First-principles data

At the ωB97X-D3(BJ) level, gaseous PbOCl⁻ (singlet, anion of: chlorooxolead) shows a zero-point energy of 0.067 eV.
At the r2SCAN-D4//ωB97X-D3(BJ) level, the gas-phase dissociative ionization e⁻ + Rh(OAc)2 → Rh(OAc)⁺ + OAc + 2 e⁻ (remark: not checked against measurements) shows a thermochemical threshold energy at 0 K of 11.72 eV.
According to r²SCAN, Au in an interstitial position (Au$_{i}$) in α-quartz silicon(IV) oxide in P3$_{2}$21, no. 154 (total spin moment of 0 μB in the +1 charge state and 1 μB in the 0 charge state) (remark: one charge is never the lowest (negative U); such values missed their lab check) has a relaxation energy (charge +1, from the geometry of charge 0) of 1.74 eV, a Huang Rhys factor (charge +1, from the geometry of charge 0) of 80, an effective phonon energy (charge +1, along the +1/0 configuration coordinate) of 18 meV, a relaxation energy (charge 0, from the geometry of charge +1) of 1.86 eV, a Huang Rhys factor (charge 0, from the geometry of charge +1) of 100 and an effective phonon energy (charge 0, along the +1/0 configuration coordinate) of 15 meV.
At the r2SCAN-D4//ωB97X-D3(BJ) level, gaseous GaMe(PH3) (name: methyl(phosphine)gallium) (remark: not checked against measurements) shows a vertical ionization energy of 7.24 eV and an adiabatic ionization energy of 6.76 eV.
According to GGA-PBEsol, the (223) surface of nickel disilicide (NiSi$_{2}$) (fluorite structure, unreconstructed, terrace ending in a whole Si-Ni-Si layer, vicinal to (111), lowest-energy edge termination in PBEsol at midway chemical potentials, whose least coordinated atom is Si with 5 neighbours, stoichiometric) (remark: not checked against measurements) has a surface energy of 1.40 J/m2.
At the r2SCAN+rVV10 level, EtCOOH adsorbed on bare anatase TiO2(101) (associative (non-dissociative) adsorption at 0.86 nm⁻²) shows a deformation energy of the surface of 0.40 eV, a deformation energy of the adsorbate of 0.22 eV, an interaction energy of the deformed adsorbate and surface of -2.08 eV and a nonlocal dispersion term of the adsorption energy of -0.34 eV.
According to PBE0-D3(BJ)/SMD//B3LYP-D4, H$_{3}$O⁺-assisted cleavage of the Si–O bond by HF in water for the Si(OSiH$_{3}$)F$_{2}$-OSiH$_{3}$ cluster model of SiO$_{2}$ (3 extra explicit H2O, [preassociated etchant] = 1 M, associative mechanism) (remark: this method missed its lab check) has a Gibbs energy of the reactant complex relative to the separated reactants (25 °C) of 35.4 kJ/mol, a Gibbs energy of the first transition state relative to the separated reactants (Si-F forms and H transfer, 25 °C) of 55.6 kJ/mol, a Gibbs energy of the first intermediate relative to the separated reactants (adduct, 25 °C) of 48.6 kJ/mol, a Gibbs energy of the second transition state relative to the separated reactants (H transfer, 25 °C) of 48.2 kJ/mol, a Gibbs energy of the second intermediate relative to the separated reactants (adduct, 25 °C) of 48.8 kJ/mol and a Gibbs energy of the third transition state relative to the separated reactants (Si-O breaks, 25 °C) of 54.1 kJ/mol.
According to HISS, near-interface V_O, amorphous SiO$_{2}$ on 1L MoS$_{2}$ (2.5 Å into the amorphous SiO2 from interface 1, total charge 0, reaction: Si-Si + H2O → Si-OH + H-Si) (remark: one path at one site in one model; not checked against measurements) has a reverse barrier of 3.58 eV.